Simulation summary

Calculations on Ga3Al4As7 (R3m) (R3m order with 43% unlike pairs) with PET-OMAD-S+D3(BJ) (machine-learned potential) yield a relative energy taking the R3m atomic ordering with 29% unlike-species pairs as zero of 0.907 meV/atom.
Calculations on magnesium zinc oxide (Mg3Zn4O7) (R3m, No. 160) (R3m configuration, 14% heteroatomic pairs) with PBE yield a relative energy taking the R3m atomic ordering with 29% unlike-species pairs as zero of 3.354 meV/atom.